{"formula": "CuPSe", "sg": "Pnma, #62", "case": "(001) face, 5.4 Å film", "xc": "DFT-HSE06", "remark": "doubtful", "average DOS within approximately ±0.2 eV of the Fermi level [states/eV per atom]": 0.317}